Within DFT (LDA), a bilayer of WSSe (S-W-Se from the bottom) on MoSe2 midway between AbA BaB and AbA CbC stacking (sites lettered from the bottom, anions in capitals, strained to a common lattice) (remark: not checked against measurements) is found to have a ΔE_tot w.r.t. AbA BaB stacking of 28.04 meV per unit cell, an interlayer distance between facing atomic planes of 3.150 angstrom and an electrostatic potential of the top vacuum region relative to the bottom one of 626.7 mV.

a bilayer of H-WSTe (S-W-Te from the bottom) on MoSe2 midway between AbA BaB and AbA CbC stacking (sites lettered from the bottom, anions in capitals, strained to a common lattice) was studied in rev-vdW-DF2 (remark: not checked against measurements; sensitive to the choice of valence shells), where its ΔE_tot w.r.t. AbA BaB stacking equals 19.67 meV per unit cell and its interlayer distance between facing atomic planes equals 3.190 angstrom.

a bilayer of WSSe (S-W-Se from the bottom) on MoSSe (Se-Mo-S from the bottom) in AbA AcA stacking (sites lettered from the bottom, anions in capitals, strained to a common lattice) was studied in DFT (LDA) (remark: not checked against measurements), where its ΔE_tot w.r.t. AbA BaB stacking equals 68.10 meV per unit cell, its interlayer distance between facing atomic planes equals 3.595 angstrom and its electrostatic potential of the top vacuum region relative to the bottom one equals -1.9 mV.

a bilayer of WSSe (S-W-Se from the bottom) on WSSe (Se-W-S from the bottom) midway between AbA BaB and AbA CbC stacking (sites lettered from the bottom, anions in capitals) was studied in r2SCAN+rVV10 (remark: not checked against measurements), where its ΔE_tot w.r.t. AbA BaB stacking equals 19.03 meV per unit cell and its interlayer distance between facing atomic planes equals 3.231 angstrom.

a bilayer of H-WSTe (Te-W-S from the bottom) on WSe2 with its upper layer shifted 1/6 of the cell's long diagonal from AbA AcA stacking (sites lettered from the bottom, anions in capitals, strained to a common lattice, AbA BaB is at 1/3) was studied in r2SCAN+rVV10 (remark: not checked against measurements), where its ΔE_tot w.r.t. AbA BaB stacking equals 49.13 meV per unit cell, its interlayer distance between facing atomic planes equals 3.783 angstrom and its electrostatic potential of the top vacuum region relative to the bottom one equals -1398.5 mV.

a bilayer of WSSe (S-W-Se from the bottom) on WSe2 in AbA AcA stacking (sites lettered from the bottom, anions in capitals, strained to a common lattice) was studied in DFT (LDA) (remark: not checked against measurements), where its ΔE_tot w.r.t. AbA BaB stacking equals 70.73 meV per unit cell, its interlayer distance between facing atomic planes equals 3.680 angstrom and its electrostatic potential of the top vacuum region relative to the bottom one equals 637.3 mV.

a bilayer of MoSSe (S-Mo-Se from the bottom) on MoSSe (Se-Mo-S from the bottom) with its upper layer shifted 5/6 of the cell's long diagonal from AbA AcA stacking (sites lettered from the bottom, anions in capitals, AbA BaB is at 1/3) was studied in r2SCAN+rVV10 (remark: not checked against measurements), where its ΔE_tot w.r.t. AbA BaB stacking equals 46.86 meV per unit cell and its interlayer distance between facing atomic planes equals 3.439 angstrom.

Within rev-vdW-DF2, an antiparallel bilayer of H-MoTe2 in AbA AcA stacking (sites lettered from the bottom, anions in capitals) (remark: not checked against measurements; sensitive to the choice of valence shells) is found to have a ΔE_tot w.r.t. AbA BaB stacking of 101.31 meV per unit cell and an interlayer distance between facing atomic planes of 4.133 angstrom.